DFT results

AuPd7 (Fm-3m) / PBEsol / bulk modulus B0 201 GPa
BaMg2Ag4 (I4/mmm) / PBEsol / bulk modulus B0 56 GPa
TaVB4 (P6/mmm) / r2SCAN / bulk modulus B0 303 GPa
RuWTa (Amm2) / PBEsol / bulk modulus B0 276 GPa
CdLi2Br4 (P-42m) / PBEsol / bulk modulus B0 13 GPa
defect chalcopyrite In2HgSe4 / PET-OMAD-S (machine-learned potential) / bulk modulus B0 28 GPa
In3WNb2Hf6 (Cmmm) / PBEsol / bulk modulus B0 125 GPa
Cs4RbCuO2Te (P4/mmm) / PBEsol / bulk modulus B0 20 GPa
Sn2S5 (C2/m) / PBEsol / bulk modulus B0 19 GPa
GaSr2O4 (I4/mmm) / HSE06 / bulk modulus B0 116 GPa
NiRhSb (P4/nmm) / PET-OMat-S (machine-learned potential) / bulk modulus B0 161 GPa
Al7P2As3Sb2 (R3m) / PET-MAD-S 1.6 (machine-learned potential) / bulk modulus B0 65 GPa
AlAuPd2 (P4/mmm) / r2SCAN / bulk modulus B0 167 GPa
RuCrTa2 (P4/mmm) / HSE06 / bulk modulus B0 265 GPa
MoCaS4 (I41/a) / PET-OMAD-S (machine-learned potential) / bulk modulus B0 42 GPa
Hf2PbSiO8 (Cmm2) / BEEF-vdW / bulk modulus B0 188 GPa
Ga2ZnGeO6 (P-3m1) / PET-MAD-S 1.6+D3(BJ) (machine-learned potential) / bulk modulus B0 88 GPa
Be4ZnSSe4 (I-4m2) / PBEsol / bulk modulus B0 79 GPa
ordered Mg0.5Zn0.5S0.25Te0.5Se0.25 (Pm) / PET-OMAD-S (machine-learned potential) / bulk modulus B0 48 GPa
Ga4Zn3Y (P4/mmm) / PET-OMat-S (machine-learned potential) / bulk modulus B0 64 GPa
MgCd5S4Te2 (P3m1) / PET-OMat-S (machine-learned potential) / bulk modulus B0 45 GPa
half-Heusler CaLiP (F-43m) / PBEsol / bulk modulus B0 44 GPa
ordered Cs2Cd0.5Hg0.5Br (Amm2) / PBEsol / bulk modulus B0 8 GPa
ordered Ba0.5Sr0.5ScS3 (Cm) / PBEsol / bulk modulus B0 37 GPa
BeSrBaAs2 (Cmc21) / PBEsol / bulk modulus B0 41 GPa
Ga2AuSc3 (P4/mmm) / PET-OMat-S (machine-learned potential) / bulk modulus B0 83 GPa
Pt2LaMgP2 (P-3m1) / HSE06 / bulk modulus B0 115 GPa
WZnAl2 (I-4m2) / HSE06 / bulk modulus B0 158 GPa
tetragonal InAgS2 / PET-OMAD-S (machine-learned potential) / bulk modulus B0 61 GPa; vs experiment: bulk modulus 54.1 GPa (chalcopyrite)
TaAgCl6 (R-3) / PBEsol / bulk modulus B0 17 GPa
HgFe2Y3 (P4/mmm) / PBEsol (remark: not the ground state) / bulk modulus B0 69 GPa
Cs2Na2HgAs2 (R-3m) / PBEsol+SOC / bulk modulus B0 15 GPa